With PBEsol, we obtain for Ag2ZnSnS4 (I-42m) (-1.5% biaxial strain in the (110) plane) an E_strained − E_unstrained of 3.292 meV atom⁻¹ and an average in-plane stress (σ_xx + σ_yy)/2 (tensile > 0) of -1.519 GPa.

With vdW-DF2, we obtain for RuCuAl (F-43m) (+1.5% (111) biaxial strain) (remark: without LO-TO splitting) a highest Γ-point phonon frequency of 250 cm^-1.

With PBE+D3(BJ), we obtain for NaLiHgTe₂ (P-4m2) a conduction-band effective mass of 0.07 mₑ.

With PBEsol, we obtain for ordered GaP₀.₅As₀.₂₅Sb₀.₂₅ (I-4) (+0.8% (110) biaxial strain) a volume of 22.9 Å3/atom.

Calculations on CaSnZr2O6 (P4/mmm) with SevenNet-l3i5 (machine-learned potential) yield an enthalpy of formation of -2.66 eV atom⁻¹.

Calculations on CoNi₃Si₈ (Pm-3m) (+1% (001) biaxial strain) with revPBE (remark: doubtful) yield a density of electronic states g(E) within roughly 0.4 eV on either side of the Fermi level of 0.188 states/eV per atom.

With CHGNet 0.3.0 (machine-learned potential), we obtain for a nanosheet of MoSe₂ (+0.5% equibiaxial in-plane strain) a min. optical phonon freq. at Γ (imag. as negative) of 118.6 cm^-1.

Calculations on SnGeS2 (Cm) with PBE yield a min. optical phonon freq. at Γ (imag. as negative) of 73.09 cm^-1.